First-principles data

HSE06 (relaxed in HSE06) + transition-state theory with r²SCAN prefactors predicts that one H atom captured by and sitting in an O vacancy of amorphous In2O3 (site-averaged) (remark: a learned potential made the glass; not checked against measurements; in r2SCAN it would probably ionise first at most sites) has a log10 of the lowest-barrier hop's rate per second (charge +1, H moves among the metals, at 100 °C) of -10.4, a log10 of the lowest-barrier hop's rate per second (charge +1, H moves among the metals, at 250 °C) of -3.6 and a log10 of the lowest-barrier hop's rate per second (charge +1, H moves among the metals, at 400 °C) of 0.2.
harmonic transition-state theory on rev-vdW-DF2 gives the reaction Ir(acac)2* + O* → Ir(acac)* + CH3C(O)2CHC(CH3)O* on Ir(211) (acac: acetylacetonate) (remark: this method missed its lab check on barriers; the barrier may be far too high, as the path may not begin at the reactant's lowest pose) a log10 of the forward rate constant in s⁻¹ (200 °C, per site at unit coverages) of -11.0, a log10 of the forward rate constant in s⁻¹ (300 °C, per site at unit coverages) of -6.9, a log10 of the forward rate constant in s⁻¹ (400 °C, per site at unit coverages) of -3.9 and a log10 of the backward rate constant in s⁻¹ (300 °C, per site at unit coverages) of 0.8.
r²SCAN gives aluminum oxide (Al2O3) (No. 167) (corundum structure, uniaxial tension along [2-1-10], all other stress components relaxed) a distance between the Al-O neighbours that the load stretches most (at 12.5% tensile strain) of 2.064 Å.
PBEsol on HSE06 geometries predicts that W_i in diamond cubic Si (No. 227) (charge +1, spin 1/2, about C3v symmetry, nucleus: Si with 4 Si at 2.34 to 2.38 Å and 1 W at 2.50 Å, 2.5 Å from the atom with the most spin) (remark: sensitive to the k-mesh; rough, as it's sensitive to the k-mesh; the isotropic part lacks core polarization) has an isotropic ²⁹Si hyperfine coupling a of 6.13 MHz and an axial ²⁹Si hyperfine coupling b (A∥ = a + 2b) of -1.03 MHz.
CCSD(T)//ωB97X-D3(BJ) predicts that the gas-phase ion-pair formation e⁻ + NbFCl → NbCl⁺ + F⁻ + e⁻ (remark: not checked against measurements) has a thermochemical threshold energy at 0 K of 10.37 eV.
PBE0-D3(BJ)/SMD//B3LYP-D4 predicts that H3PO4-induced Si–C bond scission in SiF3–CH3 (low-k OSG cluster model) in water (3 additional explicit H₂O, etchant at 1 mol L⁻¹, associative reaction path) (remark: this method missed its lab check; the change with temperature is unreliable) has a log10 of the Eyring rate per bond in s⁻¹ (80 °C, 1 mol/L of etchant) of -11.7 and a log10 of the Eyring rate per bond in s⁻¹ (160 °C, 1 mol/L of etchant) of -9.1.
r²SCAN-D4//ωB97X-D3(BJ) gives the gas-phase dissociation Si(OMe)3(StBu) → Si(OMe)3 + StBu (remark: not checked against measurements) a bond dissociation energy at 0 K of 3.85 eV.
ωB97M-V//ωB97X-D3(BJ) gives formation of the Cl⁺ fragment ion from gaseous TiCl3(NH3)⁺ by neutral loss of TiCl2(NH3) (remark: not checked against measurements; unsure, as CCSD(T) disagrees) a dissociation energy at 0 K of 9.78 eV.
RPBE//rev-vdW-DF2 predicts that Al(CH2CHCH2)I2 adsorbed on Al/Ni-terminated NiAl(110) (remark: the same calculation in rev-vdW-DF2 missed its lab check on binding energies; a bond is so stretched that an adsorbate may be little more than its pieces; some starts fell apart, so it may be short-lived) has a harmonic free energy of adsorption at 10 Pa (200 °C) of 0.65 eV, a harmonic free energy of adsorption at 10 Pa (300 °C) of 0.93 eV and a harmonic free energy of adsorption at 10 Pa (400 °C) of 1.22 eV.
r²SCAN-D4//ωB97X-D3(BJ) gives the gas-phase reaction HfCpCl3 + cyclo[OSiH2OSiH2] → Hf(OSiH2OSiH2(cyclo[CHCHCHCHCH]))Cl3 (second reactant: a molecular model of a siloxane ring of two Si; surface modeled: silica) (remark: not checked against measurements) a reaction enthalpy at 298 K of -53.8 kJ/mol.
r²SCAN+rVV10 on rescaled rev-vdW-DF2 geometries gives S in place of one Ru atom 2.3 Å below the stepped Ru(10-15) surface (remark: the same calculation in rev-vdW-DF2 missed its lab check on pure metals; metastable, as the impurity lies over 1 eV lower away from the site) a substitution energy (S taken from gaseous H2S minus H2, Ru returned to solid Ru) of 1.35 eV and a segregation energy (from the like site 3.9 Å deep, negative if this site is favored) of -0.62 eV.
transition-state theory on rev-vdW-DF2//r²SCAN+rVV10 gives the reaction MoOF3* + H2 → MoHF3(OH)* on amorphous SiO2 with 4.1 OH per nm² plus the O-MoOF3* groups left by O-H* + MoOF4 → O-MoOF3* + HF (A = 1.45 nm², P = 10 Pa) (remark: not checked against measurements; one patch of a glass that a learned potential made; the slab has a lower form; with estimated vibrations) a log10 of the rate constant of the reaction from the adsorbed state in s⁻¹ (250 °C) of -12.6.
HSE06-D3(BJ)//r²SCAN+rVV10 gives the reaction Ru(tmm)(CO)3 → Ru(tmm)(CO)2* + CO (Ru(tmm)(CO)3 = tricarbonyl(trimethylenemethane)ruthenium) at a full inhibitor layer of acetic acid (bound by AcOH + OH* → C2H3O2* + H2O; 4.1 per nm²) on amorphous TiO2 with 4.1 OH/nm² (1.46 nm² periodic slab model) (remark: not checked against measurements; an unconfirmed saddle; one patch of a glass that a learned potential made) a transition-state energy (relative to the separated reactants) of 1.05 eV, an activation barrier (from the adsorbed state) of 1.95 eV and a shift of the transition-state energy by the inhibitor (inhibited less uninhibited surface, each at its best site) of 0.25 eV.
r²SCAN+rVV10 predicts that a freestanding (112)-oriented tetragonal Hf0.5Zr0.5O2 (P42/nmc) thin film with a thickness of 8 cation layers (indices based on a 3.6 × 3.6 × 5.2 Å unit cell, layered Hf/Zr ordering, 3 adsorbed H2O per face, 37 Å² surface cell) (remark: not checked against measurements; it may have no barrier to the lower form; only metastable) has a change from the bulk in the spacing between cation layers 1 and 2 (counted from the surface, mean of both faces) of -7.0 %, a change from the bulk in the spacing between cation layers 2 and 3 (counted from the surface, mean of both faces) of 7.5 %, a change from the bulk in the spacing between cation layers 3 and 4 (counted from the surface, mean of both faces) of -1.4 % and a change from the bulk in the spacing between cation layers 4 and 5 (counted from the surface, mean of both faces) of 3.1 %.
PBEsol predicts that AlN (wurtzite), O content 6.25% of anion sites, compensating cation vacancies 2.08% of cation sites ((0001)-oriented film, +3% biaxial strain, Al47N45O3 supercell) (remark: not checked against measurements) has a static permittivity perpendicular to c (at fixed strain) of 8.56 and a static permittivity along c (at fixed strain) of 11.24.
PBEsol gives 1L-GeSe in the SnS-type phase (biaxial strain ε = +1%, relaxation started from a polar configuration) (remark: not checked against measurements) a valence band maximum relative to the vacuum above of -4.484 eV and a conduction band minimum relative to the vacuum above of -3.506 eV.